First-principles data

* AlAs₄Ga₂In₂Sb (Cm): HSE06 mean separation ⟨d⟩ between gallium and its 4 closest neighbors 2.540 Å, mean separation ⟨d⟩ between aluminum and its 4 closest neighbors 2.527 Å
* AlAs₃GaIn₃P₂ (Pm): HSE06 mean separation ⟨d⟩ between gallium and its 4 closest neighbors 2.490 Å, mean separation ⟨d⟩ between aluminum and its 4 closest neighbors 2.482 Å
* GaIn₃S₂Te₂ (Pm): r2SCAN+D3(BJ) mean separation ⟨d⟩ between gallium and its 4 closest neighbors 2.484 Å, mean separation ⟨d⟩ between indium and its 4 closest neighbors 2.721 Å
* Ga₄SSe₂Te (P2/m): HSE06+D3 mean separation ⟨d⟩ between gallium and its 4 closest neighbors 2.471 Å
* BiGaInSb (I2₁2₁2₁): r2SCAN mean separation ⟨d⟩ between gallium and its 4 closest neighbors 2.732 Å
* As₄Ga₂In₃Sb (Cm): r2SCAN mean separation ⟨d⟩ between gallium and its 4 closest neighbors 2.516 Å
* Ga₃InP₂Sb₂ (C2): r2SCAN mean separation ⟨d⟩ between gallium and its 4 closest neighbors 2.519 Å
* AlGaHgSe₂ (C2/m): PBEsol mean separation ⟨d⟩ between gallium and its 4 closest neighbors 2.486 Å, mean separation ⟨d⟩ between aluminum and its 4 closest neighbors 2.439 Å